First-principles data

CsAl(SeO4)2 (P-3)
functional: HSE
calculated band-gap energy: 5.88 eV

DyFe₆Ga₆ (Immm)
functional: r²SCAN
elastic tensor component C11: 243 GPa
elastic tensor component C12: 60.1 GPa
elastic tensor component C13: 85.2 GPa
elastic tensor component C22: 262 GPa
elastic tensor component C23: 47.1 GPa
elastic tensor component C33: 251 GPa

MoIrGa (I4mm)
functional: r²SCAN
unscreened Drude plasma frequency ħω_p: 4.20 eV
lowest of the three principal unscreened plasma energies: 3.25 eV
lowest plasmon energy: 16.97 eV
solar absorptivity of the opaque material: 44 %
fraction of daylight transmitted by a 10-nm-thick film: 16 %
width of the hyperbolic region: 0.00 eV

La2Ni4PdSb3 (P-4m2)
functional: r²SCAN
imaginary dielectric function ε2 (interband only) at 0.5 eV: 56
imaginary dielectric function ε2 (interband only) at 0.75 eV: 26
imaginary dielectric function ε2 (interband only) at 1 eV: 24
imaginary dielectric function ε2 (interband only) at 1.25 eV: 25
imaginary dielectric function ε2 (interband only) at 1.5 eV: 22
imaginary dielectric function ε2 (interband only) at 2 eV: 14